Computed values

WC run on orthorhombic Pt3Si2 (Cmcm) finished: DOS within ~0.4 eV of E_F = 0.327 states/eV per atom
PBE run on orthorhombic Hf3NbTi4Si8 (Pmm2) finished: DOS within ~0.4 eV of E_F = 0.570 states/eV per atom
RPBE run on Ni4GeSi3 (Pm) finished: DOS within ~0.4 eV of E_F = 0.304 states/eV per atom
LDA run on tetragonal NiCo2S4 (nickel cobalt sulphide) (I4_1/amd) finished: DOS within ~0.4 eV of E_F = 0.500 states/eV per atom